At the HISS level, a-InGaZnO4 (cooled at 3 K/ps) with interstitial O (at a site where it rests at charge 0 as a peroxide ion, with O bonded to Ga at 2.06 Å, In at 2.37 Å, In at 2.44 Å, and O bonded to Ga at 1.86 Å, In at 2.44 Å, Fermi level at the conduction band minimum, against ½O2) (remark: a learned potential made the glass; not checked against measurements, and a related check on crystals missed; a single hole may be bound too weakly; one site in one model) shows an E^f (q = -1) of -0.16 eV.
At the RPBE//rev-vdW-DF2 level, CH2CHCC on Ru(10-15) (remark: the same calculation in rev-vdW-DF2 missed its lab check) shows a formation energy referenced to gas-phase CH4 and H2 of 4.28 eV.